Simulation summary

amorphous Si3N4 with 4.3 NH2 and 4.3 NH per nm², carrying the product of N-H* + MoO2(acac)2 → N-MoO2(acac)* + Hacac, reaction MoO2(acac)* + H2 → MoHO2* + Hacac, in-plane cell area 2.33 nm² by ωB97M-V//r²SCAN+rVV10 (remark: not checked against measurements; its edge-sharing tetrahedra may be unusually reactive; one patch of a glass that a learned potential made; the precursor's own reaction is doubtful; the reference surface relaxed to a lower form; the slab has a lower form) => ΔE‡ (from the adsorbed state) 1.57 eV, transition-state energy relative to the separated reactants 1.50 eV, E(adsorbed products) − E(separated reactants) 0.91 eV, reaction energy including product desorption, relative to the separated reactants 1.29 eV, energy of desorption of the volatile product 0.38 eV
disordered RuO2 layer on Ru(0001), with 3.8 OH per nm² (a model of ruthenium's native oxide), carrying the product of O-H* + RuO4 → O-RuO3(OH)*, reaction RuO3(OH)* + H2 → RuHO2(OH)2*, 1.57 nm² cell by rev-vdW-DF2//r²SCAN+rVV10 (remark: not checked against measurements; its electronic state is in doubt; one patch of a glass that a learned potential made; the reference surface relaxed to a lower form; the surface rearranged as it relaxed) => ΔE‡ (from the adsorbed state) 0.99 eV, transition-state energy relative to the separated reactants 1.01 eV, E(adsorbed products) − E(separated reactants) -0.29 eV
bare Ir(111), reaction C4H9S* → C4H8 + SH* at a full inhibitor layer of butanethiol (bound by BuSH → C4H9S* + ½ H2; 5.7 per nm²), 1.59 nm² cell by RPBE//r²SCAN+rVV10 (remark: r2SCAN+rVV10 missed its lab check on layers' densities and losses; a structure isn't fully relaxed) => energy barrier 1.65 eV
distorted bare cubic TaN(100) surface, reaction Ru(dmbd)(CO)3 → Ru(dmbd)(CO)2* + CO* (Ru(dmbd)(CO)3 = tricarbonyl(2,3-dimethylbutadiene)ruthenium), in-plane cell area 1.54 nm² by r²SCAN+rVV10 (remark: this method missed its lab check on barriers; a lower path may exist; a structure isn't fully relaxed; an unconfirmed saddle; includes a rearrangement of the surface; its electronic state is in doubt; the adsorbed molecule has a nearly broken bond; the ideal slab's distortion is peculiar to this cell) => ΔE‡ (from the adsorbed state) 1.05 eV
bare copper(111), reaction SiMe2Cl2 → SiC2H6Cl* + Cl* (SiMe2Cl2 = dichlorodimethylsilane), in-plane cell area 0.88 nm² by rev-vdW-DF2//r²SCAN+rVV10 (remark: r2SCAN+rVV10 missed its lab check on barriers) => ΔE‡ (from the adsorbed state) 0.90 eV, transition-state energy relative to the separated reactants 0.51 eV
bare TiC(100) surface, reaction Hf(NEtMe)4 → Hf(NEtMe)3* + NEtMe* (Hf(NEtMe)4 = tetrakis(ethylmethylamido)hafnium), in-plane cell area 1.21 nm² by optB88-vdW//r²SCAN+rVV10 (remark: r2SCAN+rVV10 missed its lab check on barriers; a higher saddle may lie on the way; crowded by its periodic images) => ΔE‡ (from the adsorbed state) 0.91 eV, transition-state energy relative to the separated reactants -1.48 eV
bare Mo(110), reaction MoF6 → MoF4* + F* + F* at a full inhibitor layer of aniline (bound by aniline → C6H6N* + ½ H2; 2.6 per nm²), 1.54 nm² cell by rev-vdW-DF2//r²SCAN+rVV10 (remark: not checked against measurements; the adsorbed precursor is ionized, so this holds only at about one per cell; the inhibitors move aside, over an unknown barrier) => ΔE‡ (from the adsorbed state) 1.33 eV
bare TiN(100) surface, reaction [C4H7O2]* + MoCl5 → Cl* + [C4H7O2]MoCl4* at a full inhibitor layer of butanoic acid (bound by nPrCOOH → C4H7O2* + ½ H2; 5.6 per nm²), in-plane cell area 1.78 nm² by r²SCAN+rVV10 (remark: not checked against measurements; from a constrained structure, not a true saddle; the adsorbed precursor is ionized, so this holds only at about one per cell) => ΔE‡ (from the adsorbed state) 3.50 eV
wurtzite-structure (B4) CoO(0001) with 5.7 bridging OH per nm², standing in for the native oxide of cobalt, reaction Ru(cymene)(chd) → C16H21Ru* + H* (by C-H scission, and then H2O leaves to the gas, taking the surface's OH with it; Ru(cymene)(chd) = (1,3-cyclohexadiene)(p-cymene)ruthenium), in-plane cell area 1.40 nm² by r²SCAN+rVV10 (remark: this method missed its lab check on barriers; a lower path may exist) => ΔE‡ (from the adsorbed state) 1.29 eV, transition-state energy relative to the separated reactants 0.03 eV
O-MoOF3*-bearing amorphous Al2O3 surface with 7.2 OH per nm², made by O-H* + MoOF4 → O-MoOF3* + HF, reaction MoOF3* + H2 → MoHF3(OH)*, in-plane cell area 1.11 nm² by r²SCAN+rVV10 (remark: not checked against measurements; a lower path may exist; one patch of a glass that a learned potential made; the slab has a lower form) => ΔE‡ (from the adsorbed state) 2.05 eV, transition-state energy relative to the separated reactants 1.95 eV
methylated amorphous SiO2 as a model for SiOCH, with 2.8 Si–CH3 nm⁻² and 1.4 OH nm⁻², reaction O-H* + Ir(MeCp)(chd) → O-Ir(chd)* + MeCpH (Ir(MeCp)(chd) = (1,3-cyclohexadiene)(methylcyclopentadienyl)iridium), in-plane cell area 1.45 nm² by ωB97M-V//r²SCAN+rVV10 (remark: r2SCAN+rVV10 missed its lab check on barriers; one patch of a glass that a learned potential made; the slab may have a lower form) => ΔE‡ (from the adsorbed state) 1.90 eV, transition-state energy relative to the separated reactants 1.01 eV
H-terminated Si(110) (one H per top-layer Si atom), reaction Si-H* + MoCl5 → Si-Cl* + MoHCl4, in-plane cell area 1.25 nm² by r²SCAN+rVV10 (remark: this method missed its lab check on barriers) => ΔE‡ (from the adsorbed state) 0.94 eV, transition-state energy relative to the separated reactants 0.45 eV
Si0.5Ge0.5(100), with OH on each dimer's Si and H on its Ge, on alternate sides of the row, reaction MoF6 → MoF6* (in which the surface's Si-Ge bond parts), 1.22 nm² cell by optB88-vdW//r²SCAN+rVV10 (remark: r2SCAN+rVV10 missed its lab check on barriers; a spin crossing wasn't calculated; an electron probably moves on adsorption; its electronic state is in doubt; one random arrangement of the alloy; the path was followed in a higher electronic state) => ΔE‡ (from the adsorbed state) 0.72 eV
(2×1)-O/W(110) with 1/2 ML of O at 3-fold sites, reaction RuCp2 → Ru(C5H5)* + C5H5* (RuCp2 = bis(cyclopentadienyl)ruthenium), in-plane cell area 1.13 nm² by r²SCAN+rVV10 (remark: this method missed its lab check on barriers; a lower path may exist; the saddle may be that of another motion) => ΔE‡ (from the adsorbed state) 1.63 eV, transition-state energy relative to the separated reactants 0.84 eV
amorphous HfO2 with 6.7 OH/nm², reaction C2H5S2* + H* → ethanedithiol at a full inhibitor layer of 1,2-ethanedithiol (bound by ethanedithiol + OH* → C2H5S2* + H2O; 3.3 per nm²), in-plane cell area 1.19 nm² by HSE06-D3(BJ)//r²SCAN+rVV10 (remark: r2SCAN+rVV10 missed its lab check on layers' densities and losses; one patch of a glass that a learned potential made) => energy barrier 0.94 eV, heat of reaction at the DFT energy level (ΔE), to adsorbed products 0.72 eV, reaction energy to the separated products 2.08 eV, energy of desorption of the volatile product 1.36 eV
bare NiAl(110) surface, reaction MoOCl4 → MoCl4* + O*, in-plane cell area 0.92 nm² by r²SCAN+rVV10 (remark: this method missed its lab check on barriers; a higher saddle may lie on the way) => ΔE‡ (from the adsorbed state) 0.26 eV, transition-state energy relative to the separated reactants -2.97 eV
hexagonal La2O3(0001) surface with a hydroxyl density of 10.0 OH/nm², reaction MoO2Cl2 → MoO2Cl* + Cl*, in-plane cell area 1.20 nm² by HSE06-D3(BJ)//r²SCAN+rVV10 (remark: r2SCAN+rVV10 missed its lab check on barriers; a higher saddle may lie on the way; an unconfirmed saddle; includes a surface proton's move; other bonds change too; the slab has a lower form; the surface has many forms, and lower ones may exist) => ΔE‡ (from the adsorbed state) 0.08 eV
bare platinum(111), reaction C5H7O2* + H2 → Hacac + H* at a full inhibitor layer of acetylacetone (enol) (bound by Hacac → C5H7O2* + ½ H2; 2.4 per nm²), in-plane cell area 1.67 nm² by optB88-vdW//r²SCAN+rVV10 (remark: r2SCAN+rVV10 missed its lab check on layers' densities and losses; the saddle may be that of another motion) => ΔE‡ (from the adsorbed state) 0.54 eV, transition-state energy relative to the separated reactants 0.44 eV, largest barrier from a minimum on the path itself 0.92 eV
amorphous Ta2O5 with 4.7 OH/nm², reaction MoCp2H2 → MoH(C5H5)2* + H* (MoCp2H2 = bis(cyclopentadienyl)dihydridomolybdenum), in-plane cell area 1.27 nm² by r²SCAN+rVV10 (remark: this method missed its lab check on barriers; one patch of a glass that a learned potential made; the slab has a lower form) => ΔE‡ (from the adsorbed state) 1.81 eV, transition-state energy relative to the separated reactants 0.47 eV
bare ruthenium(0001), reaction C8H18O3P* → C8H17* + HO3P* at a full inhibitor layer of octylphosphonic acid (bound by OctPO3H2 → PC8H18O3* + ½ H2; 5.7 per nm²), in-plane cell area 1.57 nm² by optB88-vdW//r²SCAN+rVV10 (remark: r2SCAN+rVV10 missed its lab check on layers' densities and losses) => energy barrier 2.97 eV
hydroxylated monoclinic ZrO2(-111), with 4.5 bridging OH per nm², carrying the product of O-H* + MoCp2H2 → O-MoH2(C5H5)* + CpH, reaction MoH2(C5H5)* + H2 → MoH3(C5H5)* + H* (with that H on an atom that held the fragment), in-plane cell area 1.33 nm² by rev-vdW-DF2//r²SCAN+rVV10 (remark: not checked against measurements; a higher saddle may lie on the way; an unconfirmed saddle) => ΔE‡ (from the adsorbed state) 0.69 eV, transition-state energy relative to the separated reactants 0.58 eV
hydroxylated wurtzite ZnO(0001) (5.6 bridging OH/nm²), reaction C3H9OSi* + H* → C3H10OSi at a full inhibitor layer of (dimethylamino)trimethylsilane (bound by SiMe3(NMe2) + H* → SiC3H9* + C2H7N; 2.8 per nm²), in-plane cell area 1.44 nm² by optB88-vdW//r²SCAN+rVV10 (remark: r2SCAN+rVV10 missed its lab check on layers' densities and losses; the polar slab has an unscreened field; the saddle may be that of another motion) => energy barrier 1.40 eV
bare NiSi(010) surface, indexed in Pnma with b as the shortest axis, reaction MoO2Cl2 → MoOCl2* + O*, in-plane cell area 1.13 nm² by RPBE//r²SCAN+rVV10 (remark: r2SCAN+rVV10 missed its lab check on barriers; a structure isn't fully relaxed; includes a rearrangement of the surface; other bonds change too; the adsorbed molecule has a nearly broken bond; the slab has a lower form) => ΔE‡ (from the adsorbed state) 1.59 eV
amorphous MoO3 with 4.1 OH per nm² (a model of molybdenum's native oxide), reaction MoCl5 → MoCl4* + Cl* at a full inhibitor layer of acetic acid (bound by AcOH + OH* → C2H3O2* + H2O; 4.1 per nm²), less one molecule per cell,, 1.46 nm² cell by r²SCAN+rVV10 (remark: not checked against measurements; from a constrained structure, not a true saddle; may be too low, as electrons probably enter the slab's coarsely sampled conduction band; one patch of a glass that a learned potential made; the reference layer relaxed to a lower form) => ΔE‡ (from the adsorbed state) 0.26 eV